Calculations on PdNiTe4 (P2/m) (+2.25% shear strain between [010] and [100]) with PBE yield a D(E) averaged from about 0.2 eV below to about 0.2 eV above EF of 0.484 states/eV per atom. With r2SCAN, we obtain for OsSi (#221) (+4.5% shear, axes [110] and [001]) (remark: doubtful) a D(E) averaged from about 0.2 eV below to about 0.2 eV above EF of 0.123 states/eV per atom. Calculations on ordered Hf0.75Ti0.25N (#12) (under biaxial strain of +1.5% in the (010) plane) with PW91 yield a D(E) averaged from about 0.2 eV below to about 0.2 eV above EF of 0.384 states/eV per atom. With SCAN, we obtain for AgW2 (#69) (+0.75% strain applied along the [100] axis) a D(E) averaged from about 0.2 eV below to about 0.2 eV above EF of 0.673 states/eV per atom and a Fermi-surface average of vF of 5.416 10⁵ m/s. With PBE+SOC, we obtain for Ni2In3 (P-3m1) (at 4 GPa) a D(E) averaged from about 0.2 eV below to about 0.2 eV above EF of 0.318 states/eV per atom. With LDA, we obtain for As (#64) (external pressure of 2 GPa) a D(E) averaged from about 0.2 eV below to about 0.2 eV above EF of 0.126 states/eV per atom. Calculations on a two-dimensional structure of ordered WTe0.75S1.25 (-1.5% in-plane biaxial strain) with SCAN yield a D(E) averaged from about 0.2 eV below to about 0.2 eV above EF of 0.235 states/eV per atom. Calculations on ordered Hf0.5Ti0.5Si (#11) (-2.4% strain applied along the [100] axis) with PBEsol yield a D(E) averaged from about 0.2 eV below to about 0.2 eV above EF of 0.270 states/eV per atom.